[HSE] La2Ru2Ga2C, (100)-cut slab, thickness ≈ 13 Å, indices referred to the ordered cell, Al substituted for the outermost Ga: calculated energy gap = 0.00 eV
[GGA-PBEsol] Zr3GeO (Cmcm, orthorhombic), (110) surface plane, 13.4 Å thick: calculated energy gap = 0.00 eV
[HSE] InGaSb2 (I-42d), (110) surface, 6.7 Å film: calculated energy gap = 0.66 eV [observed: bulk Ga0.5In0.5Sb (alloy, F-43m): band gap 0.34 eV]
[LDA (VWN)] MgAgPdZn (Pmmm, orthorhombic): calculated energy gap = 0.00 eV
[HSE] NiCu5 (P-3m1, trigonal), (11-20) surface plane, 7.5 Å thick: calculated energy gap = 0.00 eV
[HSE] BaZnSe2 (P4_2/m, tetragonal), (101) surface plane, 12.8 Å thick: calculated energy gap = 2.92 eV
[GGA-PBEsol] ScAgSe2 (P-3m1, trigonal): calculated energy gap = 0.39 eV
[DFT-LDA] ZrP2O6F2 (P-3m1, trigonal): calculated energy gap = 4.20 eV
[DFT-LDA] VPd (P4/mmm): calculated energy gap = 0.00 eV
[GGA-PBEsol] Ta2NbW5 (I4/mmm, tetragonal), (100) surface plane, 6.8 Å thick: calculated energy gap = 0.00 eV
[GGA-PBEsol] Pt2ZnGa2, (100)-cut slab, thickness ≈ 14 Å, indices referred to the ordered cell, Al substituted for the outermost Ga: calculated energy gap = 0.00 eV
[r²SCAN] MnAl6Si2 (P-62m, hexagonal): calculated energy gap = 0.00 eV